Computed values

Q: What does r2SCAN+SOC give for BC3Lu3 in No. 63 (r2SCAN-relaxed structure, a < b < c)?
A: The ballistic conductance per unit area across the (001) plane is 0.121 ×10¹⁵ S/m², the ballistic conductance per unit area across the (100) plane is 0.128 ×10¹⁵ S/m², the ballistic conductance per unit area across the (010) plane is 0.131 ×10¹⁵ S/m², the ballistic conductance per unit area across the (110) plane is 0.137 ×10¹⁵ S/m², the ballistic conductance per unit area across the (101) plane is 0.131 ×10¹⁵ S/m² and the ballistic conductance per unit area across the (011) plane is 0.132 ×10¹⁵ S/m².

Q: What does LAK give for B2 AuCd (DFT-r2SCAN optimised crystal structure) (remark: the lattice has imaginary phonons at 295 K in one or more functionals)?
A: The ballistic conductance per unit area across the (001) plane is 0.808 ×10¹⁵ S/m², the ballistic conductance per unit area across the (110) plane is 0.793 ×10¹⁵ S/m² and the ballistic conductance per unit area across the (111) plane is 0.825 ×10¹⁵ S/m².

Q: What does r2SCAN+SOC give for C15 Cr2Ti (remark: not checked against measurements)?
A: The ballistic conductance per unit area across the (001) plane is 0.558 ×10¹⁵ S/m², the ballistic conductance per unit area across the (110) plane is 0.570 ×10¹⁵ S/m², the ballistic conductance per unit area across the (111) plane is 0.568 ×10¹⁵ S/m² and the ⟨G/A⟩ in the ballistic limit, averaged over all plane normals is 0.569 ×10¹⁵ S/m².

Task: estimate the HSE result for Ge2LaRh2 in No. 139 (DFT-r2SCAN optimised crystal structure).
Answer: ballistic conductance per unit area across the (001) plane 0.559 ×10¹⁵ S/m², ballistic conductance per unit area across the (100) plane 0.307 ×10¹⁵ S/m², ballistic conductance per unit area across the (110) plane 0.296 ×10¹⁵ S/m², ballistic conductance per unit area across the (101) plane 0.361 ×10¹⁵ S/m² and ballistic conductance per unit area across the (111) plane 0.332 ×10¹⁵ S/m²

Q: What does RPBE give for D019 MoRh3 in P63/mmc (remark: not checked against measurements)?
A: The ballistic conductance per unit area across the (0001) plane is 0.828 ×10¹⁵ S/m², the ballistic conductance per unit area across the (10-10) plane is 0.735 ×10¹⁵ S/m², the ballistic conductance per unit area across the (11-20) plane is 0.740 ×10¹⁵ S/m², the ballistic conductance per unit area across the (10-11) plane is 0.858 ×10¹⁵ S/m² and the ⟨G/A⟩ in the ballistic limit, averaged over all plane normals is 0.813 ×10¹⁵ S/m².

Q: What does LAK give for Sc3OsC4 in Immm (r2SCAN structure, axes a < b < c)?
A: The ballistic conductance per unit area across the (001) plane is 0.155 ×10¹⁵ S/m², the ballistic conductance per unit area across the (100) plane is 0.293 ×10¹⁵ S/m², the ballistic conductance per unit area across the (010) plane is 0.651 ×10¹⁵ S/m², the ballistic conductance per unit area across the (110) plane is 0.454 ×10¹⁵ S/m², the ballistic conductance per unit area across the (101) plane is 0.287 ×10¹⁵ S/m² and the ballistic conductance per unit area across the (011) plane is 0.616 ×10¹⁵ S/m².

Q: What does LAK give for Al4Ba7Ge9 in No. 42 (relaxed using the r2SCAN functional, c the shortest axis and b the longest)?
A: The ballistic conductance per unit area across the (001) plane is 0.170 ×10¹⁵ S/m², the ballistic conductance per unit area across the (100) plane is 0.0711 ×10¹⁵ S/m², the ballistic conductance per unit area across the (010) plane is 0.0867 ×10¹⁵ S/m², the ballistic conductance per unit area across the (110) plane is 0.0764 ×10¹⁵ S/m², the ballistic conductance per unit area across the (101) plane is 0.140 ×10¹⁵ S/m² and the ballistic conductance per unit area across the (011) plane is 0.163 ×10¹⁵ S/m².

Task: estimate the HSE result for CaCu4In in No. 216 (remark: not checked against measurements).
Answer: ballistic conductance per unit area across the (001) plane 0.626 ×10¹⁵ S/m², ballistic conductance per unit area across the (110) plane 0.677 ×10¹⁵ S/m², ballistic conductance per unit area across the (111) plane 0.671 ×10¹⁵ S/m² and ⟨G/A⟩ in the ballistic limit, averaged over all plane normals 0.658 ×10¹⁵ S/m²

Task: estimate the HSE result for LaRh in Cmcm (r2SCAN structure, axes a < c < b).
Answer: ballistic conductance per unit area across the (001) plane 0.298 ×10¹⁵ S/m², ballistic conductance per unit area across the (100) plane 0.248 ×10¹⁵ S/m², ballistic conductance per unit area across the (010) plane 0.192 ×10¹⁵ S/m², ballistic conductance per unit area across the (110) plane 0.245 ×10¹⁵ S/m², ballistic conductance per unit area across the (101) plane 0.271 ×10¹⁵ S/m² and ballistic conductance per unit area across the (011) plane 0.294 ×10¹⁵ S/m²

Q: What does GGA-PBEsol give for LuSi in Cmcm (r2SCAN structure, axes c < a < b)?
A: The ballistic conductance per unit area across the (111) plane is 0.580 ×10¹⁵ S/m².

Task: estimate the r²SCAN result for NbPdSi in Pnma (r2SCAN structure, axes b < a < c).
Answer: ballistic conductance per unit area across the (111) plane 0.387 ×10¹⁵ S/m²

Task: estimate the HSE result for BCuIr in No. 43 (relaxed using the r2SCAN functional, c the shortest axis and b the longest).
Answer: ballistic conductance per unit area across the (001) plane 0.181 ×10¹⁵ S/m², ballistic conductance per unit area across the (100) plane 0.136 ×10¹⁵ S/m², ballistic conductance per unit area across the (010) plane 0.156 ×10¹⁵ S/m², ballistic conductance per unit area across the (110) plane 0.154 ×10¹⁵ S/m², ballistic conductance per unit area across the (101) plane 0.171 ×10¹⁵ S/m² and ballistic conductance per unit area across the (011) plane 0.176 ×10¹⁵ S/m²

Task: estimate the HSE result for BaGe3Pd in No. 107 (DFT-r2SCAN optimised crystal structure).
Answer: ballistic conductance per unit area across the (001) plane 0.356 ×10¹⁵ S/m², ballistic conductance per unit area across the (100) plane 0.498 ×10¹⁵ S/m², ballistic conductance per unit area across the (110) plane 0.496 ×10¹⁵ S/m², ballistic conductance per unit area across the (101) plane 0.485 ×10¹⁵ S/m² and ballistic conductance per unit area across the (111) plane 0.489 ×10¹⁵ S/m²

Q: What does GGA-PBEsol give for Au2Sr in No. 74 (r2SCAN-relaxed structure, a < b < c)?
A: The ballistic conductance per unit area across the (111) plane is 0.418 ×10¹⁵ S/m².

Task: estimate the GGA-PBEsol result for Hf5CuPb3 in P63/mcm (r2SCAN structure).
Answer: ballistic conductance per unit area across the (0001) plane 0.607 ×10¹⁵ S/m², ballistic conductance per unit area across the (10-10) plane 0.244 ×10¹⁵ S/m², ballistic conductance per unit area across the (11-20) plane 0.245 ×10¹⁵ S/m² and ballistic conductance per unit area across the (10-11) plane 0.508 ×10¹⁵ S/m²

Task: estimate the LAK result for La2TeI2 in R-3m (r2SCAN structure) (remark: without dispersion, so weakly bound layers or chains may lie too far apart).
Answer: ballistic conductance per unit area across the (0001) plane 0.0130 ×10¹⁵ S/m², ballistic conductance per unit area across the (10-10) plane 0.259 ×10¹⁵ S/m², ballistic conductance per unit area across the (11-20) plane 0.256 ×10¹⁵ S/m² and ballistic conductance per unit area across the (10-11) plane 0.257 ×10¹⁵ S/m²

Q: What does r²SCAN give for In3Pd5 in No. 55 (relaxed using the r2SCAN functional, c the shortest axis and b the longest)?
A: The ballistic conductance per unit area across the (111) plane is 0.490 ×10¹⁵ S/m².

Task: estimate the LAK result for C49 TiSi2 in Cmcm (remark: not checked against measurements).
Answer: ballistic conductance per unit area across the (111) plane 0.379 ×10¹⁵ S/m² and ⟨G/A⟩ in the ballistic limit, averaged over all plane normals 0.332 ×10¹⁵ S/m²

Q: What does LAK give for IrZr in No. 63 (remark: not checked against measurements)?
A: The ballistic conductance per unit area across the (111) plane is 0.546 ×10¹⁵ S/m² and the ⟨G/A⟩ in the ballistic limit, averaged over all plane normals is 0.428 ×10¹⁵ S/m².

Q: What does HSE give for nickel monosilicide in No. 59 (a < b setting) (remark: not checked against measurements)?
A: The ballistic conductance per unit area across the (111) plane is 0.543 ×10¹⁵ S/m² and the ⟨G/A⟩ in the ballistic limit, averaged over all plane normals is 0.554 ×10¹⁵ S/m².

Task: estimate the HSE result for LuRuB4 in Pbam (r2SCAN structure, axes c < a < b).
Answer: ballistic conductance per unit area across the (001) plane 0.191 ×10¹⁵ S/m², ballistic conductance per unit area across the (100) plane 0.218 ×10¹⁵ S/m², ballistic conductance per unit area across the (010) plane 0.188 ×10¹⁵ S/m², ballistic conductance per unit area across the (110) plane 0.220 ×10¹⁵ S/m², ballistic conductance per unit area across the (101) plane 0.203 ×10¹⁵ S/m² and ballistic conductance per unit area across the (011) plane 0.194 ×10¹⁵ S/m²

Q: What does HSE give for Au3In in No. 59 (after r2SCAN structural relaxation, unit cell with a < c < b)?
A: The ballistic conductance per unit area across the (111) plane is 0.804 ×10¹⁵ S/m².

Task: estimate the RPBE result for Ag2MgZn in No. 225 (remark: not checked against measurements).
Answer: ballistic conductance per unit area across the (001) plane 0.824 ×10¹⁵ S/m², ballistic conductance per unit area across the (110) plane 0.804 ×10¹⁵ S/m², ballistic conductance per unit area across the (111) plane 0.841 ×10¹⁵ S/m² and ⟨G/A⟩ in the ballistic limit, averaged over all plane normals 0.821 ×10¹⁵ S/m²

Q: What does r²SCAN give for NbRhSi in No. 62 (geometry optimized at the r²SCAN level, axis convention b < a < c)?
A: The ballistic conductance per unit area across the (001) plane is 0.140 ×10¹⁵ S/m², the ballistic conductance per unit area across the (100) plane is 0.143 ×10¹⁵ S/m², the ballistic conductance per unit area across the (010) plane is 0.168 ×10¹⁵ S/m², the ballistic conductance per unit area across the (110) plane is 0.159 ×10¹⁵ S/m², the ballistic conductance per unit area across the (101) plane is 0.138 ×10¹⁵ S/m² and the ballistic conductance per unit area across the (011) plane is 0.165 ×10¹⁵ S/m².

Task: estimate the HSE result for B4Rh5Sr2 in No. 69 (r2SCAN-relaxed structure, a < b < c).
Answer: ballistic conductance per unit area across the (111) plane 0.365 ×10¹⁵ S/m²

Q: What does HSE give for Ge4La3Li4 in No. 71 (r2SCAN-relaxed structure, a < b < c)?
A: The ballistic conductance per unit area across the (001) plane is 0.174 ×10¹⁵ S/m², the ballistic conductance per unit area across the (100) plane is 0.266 ×10¹⁵ S/m², the ballistic conductance per unit area across the (010) plane is 0.135 ×10¹⁵ S/m², the ballistic conductance per unit area across the (110) plane is 0.246 ×10¹⁵ S/m², the ballistic conductance per unit area across the (101) plane is 0.263 ×10¹⁵ S/m² and the ballistic conductance per unit area across the (011) plane is 0.164 ×10¹⁵ S/m².

Task: estimate the GGA-PBEsol result for fluorite-type Ga2Pt in No. 225 (DFT-r2SCAN optimised crystal structure).
Answer: ballistic conductance per unit area across the (001) plane 0.943 ×10¹⁵ S/m², ballistic conductance per unit area across the (110) plane 0.894 ×10¹⁵ S/m² and ballistic conductance per unit area across the (111) plane 0.939 ×10¹⁵ S/m²

Q: What does GGA-PBEsol give for Ga5Mg2 in No. 139 (DFT-r2SCAN optimised crystal structure)?
A: The ballistic conductance per unit area across the (001) plane is 0.318 ×10¹⁵ S/m², the ballistic conductance per unit area across the (100) plane is 0.466 ×10¹⁵ S/m², the ballistic conductance per unit area across the (110) plane is 0.460 ×10¹⁵ S/m², the ballistic conductance per unit area across the (101) plane is 0.390 ×10¹⁵ S/m² and the ballistic conductance per unit area across the (111) plane is 0.416 ×10¹⁵ S/m².

Task: estimate the LAK result for rock-salt yttrium monoselenide (DFT-r2SCAN optimised crystal structure) (remark: the lattice has imaginary phonons at 295 K in one or more functionals).
Answer: ballistic conductance per unit area across the (001) plane 0.652 ×10¹⁵ S/m², ballistic conductance per unit area across the (110) plane 0.714 ×10¹⁵ S/m² and ballistic conductance per unit area across the (111) plane 0.736 ×10¹⁵ S/m²

Task: estimate the r²SCAN result for PdSn4 in Ccce (r2SCAN structure, axes c < a < b).
Answer: ballistic conductance per unit area across the (001) plane 0.388 ×10¹⁵ S/m², ballistic conductance per unit area across the (100) plane 0.394 ×10¹⁵ S/m², ballistic conductance per unit area across the (010) plane 0.348 ×10¹⁵ S/m², ballistic conductance per unit area across the (110) plane 0.397 ×10¹⁵ S/m², ballistic conductance per unit area across the (101) plane 0.388 ×10¹⁵ S/m² and ballistic conductance per unit area across the (011) plane 0.397 ×10¹⁵ S/m²

Task: estimate the r²SCAN result for NaPb3 in Pm-3m (r2SCAN structure).
Answer: ballistic conductance per unit area across the (001) plane 0.688 ×10¹⁵ S/m², ballistic conductance per unit area across the (110) plane 0.744 ×10¹⁵ S/m² and ballistic conductance per unit area across the (111) plane 0.759 ×10¹⁵ S/m²

Q: What does r2SCAN+SOC give for La2PbZn5 in No. 63 (after r2SCAN structural relaxation, unit cell with a < c < b)?
A: The ballistic conductance per unit area across the (001) plane is 0.235 ×10¹⁵ S/m², the ballistic conductance per unit area across the (100) plane is 0.380 ×10¹⁵ S/m², the ballistic conductance per unit area across the (010) plane is 0.178 ×10¹⁵ S/m², the ballistic conductance per unit area across the (110) plane is 0.370 ×10¹⁵ S/m², the ballistic conductance per unit area across the (101) plane is 0.357 ×10¹⁵ S/m² and the ballistic conductance per unit area across the (011) plane is 0.227 ×10¹⁵ S/m².